Simulation summary

Task: estimate the r²SCAN+rVV10 result for TaLiN2 (R-3m).
Answer: total magnetic moment per atom 0.00 Bohr magnetons per atom

Task: estimate the DFT-r2SCAN result for NiMg (Pm-3m).
Answer: total magnetic moment per atom 0.10 Bohr magnetons per atom

Task: estimate the DFT-r2SCAN result for BeZr2BN (R3m).
Answer: density 6.13 g/cm3, energy relative to competing phases -15 meV/atom, cohesive energy E_c 6.43 eV per atom and DOS at the Fermi level 0.11 per eV per atom

Task: estimate the DFT-HSE06 result for Ac2CuO4 (I4/mmm).
Answer: maximum phonon frequency ω_max at Γ (HSE06, no NAC) 641 cm^-1, Raman scattering efficiency of the strongest peak above 50 cm⁻¹ (HSE06) 44.2 10⁻⁹ per cm and steradian, HSE06 Raman efficiency summed over all non-longitudinal modes above 50 cm⁻¹ 75.0 10⁻⁹ per cm and steradian, fraction of the total integrated Raman intensity in the strongest peak (HSE06) 59 % and dominant Raman peak frequency from the HSE06 hybrid functional 204 cm^-1

Task: estimate the Meep, on r²SCAN+U with the gap of HSE06 result for Ta2Ti2ZnCu2O12 (P222).
Answer: wire-grid polarisation extinction ratio for 193 nm light 48.1 dB and WGP transmission T (λ = 193 nm) 28 %

Q: What does DFT-r2SCAN give for AgBaP3 (P2_12_12_1)?
A: The shear modulus of elasticity is 27 GPa and the Young's modulus E is 68 GPa.

Task: estimate the DFT-r2SCAN result for HgCsSb (Pbca).
Answer: E_form -0.42 eV per atom

Task: estimate the DFT-HSE06 result for CdBaO2 (Pnma).
Answer: computed smallest direct gap 2.45 eV, density 6.93 g/cm3 and energy relative to competing phases -26 meV/atom